First-principles data

Formula & Space group & Case & Functional & Result \\
\hline
In$_3$Ga$_3$STe$_5$ & Cm & nanosheet, 2-layer stack & r2SCAN+D3(BJ) & conduction-band effective mass 0.31 m0 \\
MgCuSnS4 & Imma & Sb substituting for Mg, 1 in 4 & r²SCAN & cell parameter a 7.335 angstrom; lattice parameter b 7.399 angstrom; c-axis lattice parameter 10.40 angstrom; ⟨d⟩ from the doped site to its 6 NNs 2.556 angstrom; atomic volume change ΔΩ/Ω$_0$ 1.542 % \\